[r2SCAN meta-GGA] SiC in P63mc, 4H polytype, in shear on (11-22) along [11-2-3], other stresses relaxed: stored elastic energy under 1.4% shear deformation = 1.2 meV/atom, stored elastic energy under 3.5% shear deformation = 7.7 meV/atom, stored elastic energy under 7% shear deformation = 31.4 meV/atom, stored elastic energy under 10.5% shear deformation = 71.7 meV/atom, stored elastic energy under 14% shear deformation = 129.3 meV/atom, stored elastic energy under 17.5% shear deformation = 204.0 meV/atom
[RPBE//rev-vdW-DF2] (0001) facet of Ti5Si3, Si/Ti-terminated, with adsorbed CH3C, 1.44 nm² cell (remark: not checked against measurements; its magnetic state may differ from rev-vdW-DF2's; the program warned about an electronic state): mean formation energy per adsorbate at 2.8 per nm², against CH4(g) and H2(g) = 1.83 eV, mean formation energy per adsorbate at 5.6 per nm², against CH4(g) and H2(g) = 2.29 eV, mean formation energy per adsorbate at 6.9 per nm², against CH4(g) and H2(g) = 2.45 eV, mean formation energy per adsorbate at 8.3 per nm², against CH4(g) and H2(g) = 2.60 eV, mean formation energy per adsorbate at 9.0 per nm², against CH4(g) and H2(g) = 2.78 eV
[HSE06 hybrid DFT] bixbyite In2O3 in Ia-3, vanadium (V, which isn't a vacancy) on In's site, in its lowest form at each charge (remark: the supercell may bias an open shell's anisotropy; not checked against measurements): lowest principal value of the force dipole tensor at defect charge q = +1, Fermi level at the top of the valence band (positive when it dilates the crystal) = -10.3 eV, elastic dipole tensor, middle principal component, q = +1, EF at VBM, positive if the defect expands the lattice = -10.0 eV, maximum eigenvalue of the elastic dipole tensor Pij for q = +1 and EF = E_VBM (positive = expansive) = -8.1 eV
[r2SCAN+rVV10//rev-vdW-DF2] NHNH adsorbed on Mo(321) (remark: the same calculation in rev-vdW-DF2 missed its lab check): energy of adsorption (negative = exothermic) = -3.88 eV, formation energy relative to NH3(g) and H2(g) = -0.30 eV